| compound | symmetry | case | theory | remark | result |
|---|---|---|---|---|---|
| wurtzite zinc oxide | - | vanadium on the Zn site, charge +1, spin 1, about C3v symmetry, nucleus: Zn with 4 O at 1.95 to 2.04 Å, 3.22 Å from the atom with the most spin, mean of 3 alike | DD-PBE0 on HSE06 geometries | the isotropic part lacks core polarization | isotropic part of the zinc-67 hyperfine coupling 2.53 MHz; axial hyperfine parameter b(⁶⁷Zn) (where A∥ = a + 2b) 0.21 MHz |
| HCOOH adsorbed on Rh(111) already carrying 3.0 CH<sub>2</sub>CHCH<sub>2</sub> adsorbates per square nanometre | - | slab cell with a surface area of 1.01 nm² | rev-vdW-DF2 | this method missed its lab check on clean surfaces; an adsorbed state may be short-lived | change in adsorption energy relative to the clean surface (positive = weaker binding) 0.12 eV |
| reaction [Ce(H<sub>2</sub>O)<sub>8</sub>]³⁺ + C<sub>5</sub>HF<sub>6</sub>O<sub>2</sub>⁻ ⇌ [Ce(C<sub>5</sub>HF<sub>6</sub>O<sub>2</sub>)(H<sub>2</sub>O)<sub>6</sub>]²⁺ + 2 H<sub>2</sub>O in aqueous solution | - | ligand, in any protonation state: hexafluoroacetylacetonate | PBE0-D3(BJ)/SMD//B3LYP-D4 with 12 explicit outer waters | the same calculation in ωB97M-V/SMD missed its lab check; the method's mean absolute error on like measurements is 3.3 log units | log10 of the association constant at 25 °C 8.4 |
| BCl<sub>3</sub> adsorbed on the clean Ru(10-10) surface | - | coverage 1.09 per nm², reacted: split into BCl (on Ru) and 2 × Cl (on Ru), 2 B-Cl bonds opened | vdW-DF2 | the same calculation in r2SCAN+rVV10 missed its lab check; other products may be lower | reactive chemisorption energy, gas-phase reference (negative = exothermic) -2.80 eV |
| amorphous Ga-Zn oxide (Ga:Zn = 2:1) | - | Zn atom (bonded to 4 O; 3.87 Å from the defect) at an O vacancy (charge 0; the missing O was bonded to 2 Ga and 1 Zn; nearest metals Ga at 1.2 Å, Ga at 1.5 Å, Zn at 2.7 Å, Ga at 3.5 Å and Zn at 3.6 Å) | r2SCAN | such values missed their lab check; a learned potential made the glass; includes a lasting rearrangement of the glass | ⁶⁷Zn quadrupole coupling constant (C_Q) 27.5 MHz; asymmetry η<sub>Q</sub> of the quadrupole coupling tensor 0.57 |
| β-gallium(III) oxide | C2/m | Zn on the Ga site complexed with Zr on the Ga site, charge +1, spin 1/2, on the Ga site with 4 O at a mean 1.84 Å and the Ga site with 6 O at a mean 2.00 Å, about C1 symmetry, nucleus: Ga with 4 O at 1.81 to 1.90 Å, 1.9 Å from the atom with the most spin | r2SCAN on HSE06 geometries | the isotropic part lacks core polarization; in a test radical the isotropic part was over 25% off the all-electron value | A<sub>iso</sub>(⁶⁹Ga) -62.1 MHz; b(⁶⁹Ga) (axial hf term, A∥ = a + 2b) -1.13 MHz |
| tetragonal (P42/nmc) HfO<sub>2</sub> co-doped with 6.25 at.% Al and 6.25 at.% Ta (cation basis) | - | coherent with the (001) plane of the polar phase at +2% biaxial strain, in its own most stable orientation, one SQS supercell (Hf<sub>28</sub>Al<sub>2</sub>Ta<sub>2</sub>O<sub>64</sub>) | r2SCAN | the same calculation in r2SCAN+rVV10 missed its lab check; the tetragonal cell is distorted, and is tetragonal only on average | energy difference with respect to the film in the monoclinic phase 93.7 meV per formula unit |
| amorphous multicomponent oxide with In, Ga and Zn cations in a mole ratio of 1:3:2 | - | O atom (bonded to 1 In, 1 Ga and 1 Zn; to 1 In, 2 Ga and 1 Zn without the defect; 1.39 Å from the defect) at an O vacancy (charge +2; the missing O was bonded to 1 In, 2 Ga and 1 Zn; nearest metals In at 2.0 Å, Ga at 2.3 Å, Zn at 2.4 Å, Ga at 2.4 Å and In at 2.7 Å) | LAK on r2SCAN geometries | such values missed their lab check; a learned potential made the glass; includes a lasting rearrangement of the glass | C_Q(¹⁷O) 4.24 MHz |
| second transition structure along the aqueous pathway for H<sub>3</sub>PO<sub>4</sub>-facilitated Si–N scission by water in silicon nitride modeled as a Si(NH<sub>2</sub>)<sub>3</sub>-NHSiH<sub>3</sub> cluster | - | 3 further explicit waters, etchant at 1 mol/L, associative path; at this point: 2 H transfers | ωB97M-V/SMD//B3LYP-D4 | - | Si–N(leaving group) Wiberg bond index 0.81; central Si atomic charge (IAO) 1.73 e; IAO-derived partial atomic charge on the N being displaced -1.18 e |
| regular near-interface Si-O bond for (100)-oriented orthorhombic Hf<sub>0.5</sub>Zr<sub>0.5</sub>O<sub>2</sub> on amorphous SiO<sub>2</sub> | - | 0.6 Å into the amorphous SiO2 from interface 1, total charge 0, reaction: among the atoms of Si-O + NH3, a step that breaks Hf-O, Hf-O and N-H and forms Hf-O and O-H | r2SCAN + harmonic transition-state theory | one path at one site in one model; a more direct path may be much lower; only H's modes are counted, with one too many at the saddle; no tunnelling; not checked against measurements | k<sub>H</sub>/k<sub>D</sub> for the forward reaction at 125 °C 1.5; k<sub>H</sub>/k<sub>D</sub> for the forward reaction at 400 °C 1.2; hydrogen-to-deuterium isotope effect on the backward reaction rate at 125 °C 1.0; hydrogen-to-deuterium isotope effect on the backward reaction rate at 400 °C 0.9 |
| α-cristobalite SiO<sub>2</sub>(101) with a single-silanol density of 4.9 nm⁻² | - | band of the antisymmetric Ga-O stretch of OH bonded to Ga (one mode per cell) at the reacting site before the step Ga-O-H* + HfCl4 → Ga-O-HfCl3* + HCl (earlier: GaMe3 binds at O-H and loses Me as CH4, then H2O replaces the grafted group's Me with OH, releasing CH4 (twice)), 1.6 nm² per periodic cell | PBEsol | another conformer than in r2SCAN+rVV10 | average length of the stretching bonds 1.809 Å |
| O grain-boundary diffusion in fcc Au along the Σ5 (310)[001] symmetric tilt boundary | - | - | r2SCAN | this method missed its lab check | Q = E<sub>f</sub> + E<sub>m</sub> along [001] (E<sub>f</sub> = 0 if no defect must form) 0.32 eV; Q = E<sub>f</sub> + E<sub>m</sub> along [1-30] (E<sub>f</sub> = 0 if no defect must form) 0.58 eV; activation energy in the easiest direction minus the bulk value -0.25 eV; E<sub>a</sub>,gb(min) − E<sub>a</sub>,bulk + ΔE<sub>seg</sub> -0.83 eV |
| interstitial H near the interface of monoclinic ZrO2(001) on amorphous SiO2 | - | 0.1 Å into the amorphous SiO2 from interface 1, bonded to 1 O at charge +1, bonded to 1 Si + 1 Zr at charge -1 | TASK | one site in one model; shallow levels aren't counted | favored charge state at E<sub>F</sub> = E<sub>V</sub> of monoclinic ZrO<sub>2</sub> 1 e; stable charge state at E<sub>F</sub> = E<sub>CBM</sub> of monoclinic ZrO<sub>2</sub> -1 e |
| In substituting for one Ti atom at a depth of 3.8 Å in Si/Ti-terminated Ti<sub>5</sub>Si<sub>3</sub>(0001) | - | - | BEEF-vdW on rescaled rev-vdW-DF2 geometries | the same calculation in rev-vdW-DF2 missed its lab check on pure metals | In-on-Ti defect formation energy E<sub>f</sub> (chemical potentials: gas-phase InH<sub>3</sub> − 3/2 H<sub>2</sub> for In, elemental solid for Ti) 0.71 eV |
| Nb4N3 | I4/mmm | interstitial Li | optB86b-vdW on r2SCAN geometries | not checked against measurements | E<sub>sol</sub>(Li) vs. bulk Li 3.23 eV |
| Si4O5N2 on Si(001) | - | N atom (bonded to 3 Si at 1.72 to 1.77 Å; 3.8 Å from the defect's centre; 1.7 Å into the amorphous Si4O5N2 from the interface) at a Si dangling bond (backed by three Si, a model of the Pb1 centre) with added O (charge +1; 0.5 Å into the Si from the interface) in a stack | PBEsol ΔSCF on HSE06 geometries | atoms' shifts narrowly missed their lab check; one small model of the interface | change in the same atom's N 1s binding energy on introducing the defect 0.69 eV; initial-state N 1s binding energy shift relative to the same atom in the defect-free structure 0.97 eV; final-state contribution to the N 1s core-level shift relative to the same atom without the defect -0.28 eV |
| polar orthorhombic (Pca21) HfO2 with S on 6.25% of the anion sites | - | stress-free, Hf32O60S4 cell, uniform polarization reversal through the tetragonal structure | r2SCAN | not checked against measurements; the tetragonal structure is distorted | energy barrier for polarization reversal 107.4 meV per formula unit; energy of the switched state referenced to the as-built state, dopants staying on the same sites 0.0 meV per formula unit; P<sub>s</sub> along c (ΔP/2) 61.6 μC/cm² |
| wurtzite GaN | P63mc | Cd on Ga's site next to Mg on Ga's site, charge 0, spin 1, about Cs symmetry, nucleus: N with 3 Ga at 1.95 to 1.96 Å and 1 Cd at 2.21 Å, 3.61 Å from the atom with the most spin | PBEsol on HSE06 geometries | - | ¹⁴N isotropic hyperfine coupling constant 3.10 MHz; ¹⁴N dipolar HFCC A<sub>dip</sub> (A∥ = A<sub>iso</sub> + 2A_dip) 4.63 MHz; C<sub>Q</sub>(¹⁴N) 0.77 MHz; Voronoi spin population of the atom 0.230 electrons |
| a rearranged form of amorphous HfO2 with F, after adsorbing 6.7 HF per nm² | - | 1.20 nm² cell | r2SCAN+rVV10 | a rebuilt layer, which a real surface needn't reach; from a provisional projection; one patch of a glass that a learned potential made | average ICOHP of uncleaved oxygen–hafnium back bonds before the surface is modified (raised surface O with 2 added H attached) -7.12 eV; ICOHP on the modified surface averaged over the intact backbonds to Hf neighbors of a raised surface O bearing 2 added H -3.94 eV |
| adsorbate-free amorphous Al<sub>2</sub>O<sub>3</sub> | - | one impact of a neutral 35 eV Ar atom, perpendicular impact 0.1 Å from the topmost atom (O), trajectory 0.10 Å from O at the top and 1.49 Å from Al at −0.5 Å relative to the top, substrate T = 0 K | r2SCAN molecular dynamics | not checked against measurements; one trajectory, not a mean; a learned potential made the glass | number of bonds of the slab remaining broken among retained atoms, after relaxation 5; number of new bonds in the slab between the atoms that remain, after relaxing 7 |
| 6-atom Re cluster on bare β-Si<sub>3</sub>N<sub>4</sub>(0001) | - | no chemical reaction with the support | HSE06+D3(BJ)//r2SCAN+rVV10 | the same calculation in r2SCAN+rVV10 missed its lab check; the surface is metastable, as it has a lower form | E(heaped or upright) − E(flat-lying) -0.07 eV |
| reaction MoCp(CO)2(NO)* → MoCp(CO)2* + NO* on Mo(321) precovered with 10.8 NH per nm² | - | slab cell with a surface area of 1.67 nm² | harmonic transition-state theory on r2SCAN+rVV10//rev-vdW-DF2 | the same calculation in rev-vdW-DF2 missed its lab check on clean surfaces' barriers; the barrier may be far too high, as the path may not begin at the reactant's lowest pose; only an estimate, as no saddle converged; may be too fast, as any rise to the separated fragments isn't counted | log10 of the reactive sticking coefficient at 300 °C, neglecting site blocking by the layer 0.0 |
| the reaction chd* → cyclo[CH2CHCHCHCHCH]* + H* on Ir(111) precovered with 1.9 (EtCp) per nm² | - | 1.61 nm² cell, chd: 1,3-cyclohexadiene | RPBE//rev-vdW-DF2 | the clean surface's cell may differ in width | coverage-induced shift of the transition-state energy from its clean-surface value, both relative to the gas phase 0.54 eV |
| amorphous In-Ga oxide (In:Ga = 1:1) | - | Ga atom (bonded to 5 O; 3.74 Å from the defect) at an O vacancy (charge +2; the missing O was bonded to 3 Ga; nearest metals Ga at 2.0 Å, Ga at 2.2 Å, Ga at 2.3 Å, Ga at 3.2 Å and In at 3.5 Å) | r2SCAN | such values missed their lab check; a learned potential made the glass; the sign means little, as η is near 1 | ⁷¹Ga quadrupolar coupling constant C_Q 20.9 MHz; asymmetry η<sub>Q</sub> of the quadrupole coupling tensor 0.97 |
| amorphous multicomponent oxide with In, Ga and Zn cations in a mole ratio of 3:1:2 | - | O atom (bonded to 1 In, 1 Ga and 2 Zn; 2.97 Å from the defect) at interstitial H (charge +1; as a hydroxyl; nearest metals Zn at 2.3 Å, Zn at 2.5 Å, Zn at 2.8 Å, Ga at 3.1 Å and Zn at 3.1 Å) | LAK on r2SCAN geometries | such values missed their lab check; a learned potential made the glass; the sign means little, as η is near 1 | C_Q(¹⁷O) 2.92 MHz |
| clean Ge(001)-2×1 | - | band of the Ge-H stretch of GeH bonded to B and two Ge (one mode per cell) at the reacting site after the step BH3(g) → BH2* + H* (at the two atoms of one dimer (bare Ge and bare Ge)), 2.6 nm² cell | r2SCAN+rVV10 | other bonds also changed, which the equation doesn't show; the product may have lower forms | harm. freq. 1993 cm⁻¹; Morse-corrected vibrational frequency 1907 cm⁻¹; ν̃_harm with H replaced by ²H 1419 cm⁻¹ |
| hexagonal La2O3 | P-3m1 | F on O's site next to a vacancy of La, charge -3, spin 1/2, on the O site with 4 La at a mean 2.39 Å, about Cs symmetry, nucleus: La with 7 O at 2.31 to 2.72 Å, 3.96 Å from the atom with the most spin, mean of 2 alike | HSE06 | hardly checked against measurements for such a metal; the orbital term is left out, and may be large; the isotropic part lacks core polarization | ¹³⁹La A-tensor principal component (smallest in magnitude) 16.5 MHz; intermediate-magnitude principal value of the ¹³⁹La hyperfine tensor 17.0 MHz; largest-magnitude principal value of the ¹³⁹La hyperfine tensor 17.6 MHz |
| zinc-blende SiGe | F-43m | Mn on Si's site, an ordered alloy, charge -1, spin 2, about Cs symmetry, nucleus: Si with 4 Ge at 2.37 to 2.41 Å, 3.95 Å from the atom with the most spin, mean of 3 alike | HSE06 | may be spin-contaminated; the isotropic part lacks core polarization | isotropic hyperfine interaction with the ²⁹Si nucleus -5.88 MHz; A<sub>dip</sub>(²⁹Si) (A∥ = A<sub>iso</sub> + 2A_dip) -0.49 MHz |
| amorphous multicomponent oxide with In, Ga and Zn cations in a mole ratio of 4:1:1 | - | In atom (bonded to 5 O; to 6 O without the defect; 2.67 Å from the defect) at interstitial H (charge -1; as a hydroxyl; nearest metals In at 2.6 Å, In at 2.7 Å, In at 2.7 Å, In at 2.7 Å and In at 2.7 Å) | r2SCAN | not checked against measurements; a learned potential made the glass; the structure isn't a minimum in HSE06; it may ionize in a larger cell; metals trap two of the electrons, and in HSE06 such forms are almost never as stable as charge +1; without the cell's charged background, about 0.2 eV higher per unit of positive charge; with the core hole its sign may differ | initial-state contribution to the In 1s binding energy shift from the average over In atoms in the defect-free film 0.34 eV; change in the atom's initial-state In 1s binding energy on introducing the defect 0.47 eV |
| HfSiO<sub>4</sub>/Si(001) interface with a nearby oxygen vacancy | - | depth 5.6 Å in a-HfSiO<sub>4</sub> from interface 1, top Si(001) face/HfSiO<sub>4</sub>, site bound to 1 Si and 1 Hf | HISS | one site in one model; not converged with the cell's size; a lower structure may be missing; the same calculation in HSE06 missed its lab check | effective correlation energy U_eff at charge state +1 -0.22 eV |
| monoclinic zirconium dioxide | - | Ge on the Zr site complexed with La on the Zr site, charge -1, atom: Ge with 6 O at 1.83 to 2.04 Å, part of the defect | HSE06 ΔSCF on r2SCAN geometries | such values missed their lab check | Ge 2p core-level binding energy shift relative to substitutional Ge on the Zr site in charge state 0 -0.25 eV |
| amorphous phase of TeO<sub>2</sub> | - | reaction Te-O + H2O → Te-OH + H-O of one molecule with one Te-O bond, a single typical 1.86 Å bond between the attacked Te (bound to 4 O) and the leaving O (bound to 2 Te, bond angle 156°) | PBE0-D3(BJ) on r2SCAN+rVV10 geometries | the same calculation in r2SCAN+rVV10 missed its lab check on reaction energies; a learned potential made the glass | reaction energy ΔE referenced to the isolated molecule and the bare glass, negative if favorable 0.22 eV |